Computed values

DFT (r2SCAN) predicts that a film, in (101) orientation, of Ag4PdMg5 (slab thickness ca. 13 Å, Miller indices {510} in the underlying cubic lattice, Li substitution at the outermost Ag positions) has a DOS within ~0.2 eV of E_F of 0.309 states/eV per atom.

hybrid DFT (HSE06) predicts that a vanadium atom occupying a Ta lattice site (next to 2 Mo, 2 Ta and 4 W) in Mo2W3Ta3 in Amm2 (on 1 of 12 sublattice sites) has a DOS within ~0.4 eV of E_F of 0.516 states/eV per atom.

DFT (LDA) predicts that a sheet of ScSbSe3 has an electron affinity χ of 4.94 eV.

rVV10 predicts that a neutral Mo monovacancy (v_{Mo}) (site 1 of 3) in VMo3S5Se3 in P3m1 (supercell of 36 atoms) has a DOS within ~0.4 eV of E_F of 0.338 states/eV per atom, a spin polarization near E_F of -12.85 %, a M_tot per cell of 2.538 Bohr magnetons and a largest single-site spin moment (m_max) of 0.770 Bohr magnetons.

r²SCAN+D4 gives a Se atom occupying an O lattice site (Se_{O}) in delafossite AlAgO2 in R-3m (on 1 of 26 sublattice sites) a substitution energy E_sub of 5.43 eV.

HISS gives TiTa3C3Si in Cm a DOS within ~0.4 eV of E_F of 0.243 states/eV per atom.

DFT (r2SCAN) gives Al2Pd6Pt5Ni3 in C2 a ρ of 13.57 g cm⁻³, a mean nearest-neighbor separation of 2.654 Å, a lattice parameter a of 5.396 Å, a unit-cell parameter b of 15.47 Å, a cell length c of 5.408 Å and a β (conventional cell) of 91.31 degrees.

DFT (r2SCAN) gives the (010) surface plane of Sn2Ag2Ba3 in C2/m (d_slab = 9.9 Å) a WF of 2.61 eV.

DFT (r2SCAN) predicts that TiZrSi2O8 in I-4 has a harmonic mean of the directional hole effective masses of 1.502 m0 and a mixing enthalpy with respect to I41/a ZrSiO4 and I41/a TiSiO4 of 18.29 meV/atom.

DFT (r2SCAN) predicts that a Cl atom occupying a F lattice site (Cl_{F}) in OsLiF6 in R-3 (16.7% Cl-doped) has a calculated maximum gap around the Fermi energy of 1.587 eV and a calculated energy gap between occupied and unoccupied states of 1.587 eV.

hybrid DFT (HSE06) gives an Al atom occupying a Ge lattice site (Al_{Ge}) in tetragonal MoGe2 (on 1 of 18 sublattice sites) a DOS within ~0.4 eV of E_F of 0.200 states/eV per atom.

DFT (PBEsol) predicts that the (010) surface plane of TlCs2Sb in P21/m (d_slab = 4.7 Å) has an electron affinity χ of 1.77 eV.

optB88-vdW gives Hg2Al10NbTaTi2 in P4mm (middle dopant–dopant configuration) (remark: doubtful: it includes the strain energy of another functional's geometry) a pair interaction energy E_int (negative values indicate attraction) of -0.630 eV.

MACE-MPA-0 (machine-learned potential) predicts that CdCu2GeSeS3 in Cm has a polycrystalline transverse sound velocity of 2.207 km/s and a Θ_D (elastic) of 266.2 K.

DFT (PBEsol) gives Tm2Pd2In in P4/mbm a formation enthalpy of -0.78 eV atom⁻¹.

DFT (PBEsol) gives the (010) surface of Sc6GeSe2S3 in C2/m (5.6 Å film) a surface energy per unit area of 1.03 J m⁻².